Simulation summary

compound	system	functional	shortest C-Zr bond length between adsorbate and surface [Å]	shortest Zr-O bond length between adsorbate and surface [Å]	shortest N-Zr bond length between adsorbate and surface [Å]	shortest H-Zr bond length between adsorbate and surface [Å]	largest-magnitude change in Zr-N bond length on adsorption (signed) [Å]	largest-magnitude change in C-N bond length on adsorption (signed) [Å]
Zr(NEtMe)4 adsorbed on bare monoclinic ZrO2(-111)	coverage 0.75 per nm², intact	r2SCAN+rVV10	2.91	2.16	2.33	2.29	0.271	0.025